Calculated properties

According to r²SCAN, ZnMgS₂ (P4/mmm, tetragonal) has a calculated VBM–CBM gap of 0.2 eV.
At the PBE+SOC level, AlGa₂P₃ (P3m1, trigonal) shows a calculated VBM–CBM gap of 1.6 eV.